At the DFT-LDA level, Zn substituting for Si in Mg3Y3PtSi2 (P31m) (1 in 12) shows an electronic density of states near the Fermi level (within about 0.4 eV) of 0.451 states/eV per atom.
At the DFT (PBEsol) level, a neutral vacancy on the Pt sublattice (next to 6 Al, 4 Nb and 2 Pt) in Al4Pt2MoNb (#25) (32-atom cell) shows an electronic density of states near the Fermi level (within about 0.4 eV) of 0.571 states/eV per atom.
According to N12, a Ge atom occupying a Si lattice site in RhLa2Si3 (#191) (1 in 12) has an electronic density of states near the Fermi level (within about 0.4 eV) of 0.454 states/eV per atom.
At the r2SCAN meta-GGA level, RhIrSr6 (#38) shows an electronic density of states near the Fermi level (within about 0.4 eV) of 0.576 states/eV per atom.
According to DFT (PBEsol), GaHf3C (#63) has an electronic density of states near the Fermi level (within about 0.4 eV) of 0.561 states/eV per atom, a Voigt–Reuss–Hill shear modulus of 104.6 GPa, a VRH Young's modulus of 256.4 GPa and a Voigt-Reuss-Hill Poisson ratio ν_VRH of 0.226.
At the MS-PBEl level, a substitutional Y atom in bcc tantalum (1.85% Y) shows an electronic density of states near the Fermi level (within about 0.4 eV) of 1.295 states/eV per atom.
At the BEEF-vdW level, a Cd atom occupying an Al lattice site (5-fold site) in Al3Zn4AuLa2 (#115) (1 in 12) shows an electronic density of states near the Fermi level (within about 0.4 eV) of 0.516 states/eV per atom.
According to r2SCAN+rVV10, Ti5Nb3C8 (#160) has an electronic density of states near the Fermi level (within about 0.4 eV) of 0.252 states/eV per atom.
According to MGGAC, Si substituting for P in NiAs-type AlP (P63/mmc) (2.78% Si) has an electronic density of states near the Fermi level (within about 0.4 eV) of 0.147 states/eV per atom.
According to r2SCAN+SOC, a neutral vacancy on the Ir sublattice (site 1 of 3) in SnGa3Ir4Ca2 (#115) (30-atom cell) has an electronic density of states near the Fermi level (within about 0.4 eV) of 0.428 states/eV per atom.
At the DFT (PBEsol) level, a neutral Al-on-Pt antisite (9-fold site) in Al6Pt4Ba (#187) (33-atom cell) shows an electronic density of states near the Fermi level (within about 0.4 eV) of 0.337 states/eV per atom.
At the DFT-LDA level, BiAgPd6 (#123) shows an electronic density of states near the Fermi level (within about 0.4 eV) of 0.752 states/eV per atom.